Computed values

According to DFT-PBE, a (0001) film of Co (about 14 Å thick, with Rh for the outermost Co) has a density of states within about 0.2 eV of the Fermi level of 1.080 states/eV per atom, a spin polarisation near the Fermi level of -36.92 % and a largest spin moment on one atom of 1.832 μB.
According to DFT (LDA), NbTiSi4 (No. 11) has a calculated band gap of 0.00 eV.